Computed values

HgZnSe2 (space group P63mc), on the lattice of HgZnS2 by PBE0 -> computed electronic band gap 1.51 eV
SnSe2, sheet, +3% biaxial strain in its plane by MACE-MPA-0 (machine-learned potential) -> strain energy 15.92 meV per atom, avg. in-plane σ$_{2D}$ (tension > 0) 1.819 N/m
Al$_{3}$O$_{4}$ (space group Fd$\bar{3}$m) by PET-OMat-S (machine-learned potential) (remark: without LO-TO splitting) -> top zone-centre optical mode 615 1/cm
RuRh (space group Pm-3m) by DFT-PBE -> formation energy 0.52 eV atom⁻¹
CdSnSe$_{2}$ (space group P4/nmm) by RPBE (remark: doubtful: it includes the strain energy of another functional's geometry) -> formation energy -0.29 eV atom⁻¹
Cs2IBr (space group P4/mmm) by SCAN -> average volume per atom 44.1 Å3/atom
W$_{3}$MoTe$_{8}$ (space group Pmm2) by HSE06@PBE -> computed smallest valence-to-conduction band gap at the same k-point 1.291 eV
Na3SbAs2Cl2 (space group Fmm2), at 3 GPa by DFT-PBEsol -> N(E) within ~0.2 eV of E$_{F}$ 0.356 states/eV per atom
wolframite-type ScTaO4 (space group P2/c) by SevenNet-0 (machine-learned potential) -> formation energy -3.24 eV atom⁻¹
Pb$_{2}$TiRuO$_{6}$ (space group Pmm2) by vdW-DF-cx -> net spin moment 0.06 μB per atom
GeSiO$_{4}$ (space group P6$_{3}$), biaxially strained by -1% in the (0001) plane by DFT-PBE -> perpendicular strain ε$_{⊥}$ along the (0001) normal 0.309 %
Cd$_{2}$AsCl (space group P3m1) by MACE-MPA-0 (machine-learned potential) -> average volume per atom 31.9 Å3/atom